Task: estimate the DFT-r2SCAN result for a Ga atom (bonded to 4 O; 2.66 Å from the defect) at an O vacancy holding one H (charge +1; as H on metal; the missing O was bonded to 1 In, 1 Ga and 1 Zn; nearest metals Zn at 1.9 Å, In at 2.1 Å, Ga at 2.7 Å, Zn at 3.4 Å and Zn at 3.4 Å) in low-density amorphous InGaZnO4 (5.53 g/cm³) (remark: such values missed their lab check; a learned potential made the glass; includes a lasting rearrangement of the glass).
Answer: NQCC C_Q for Ga-71 19.3 MHz and η (EFG) 0.84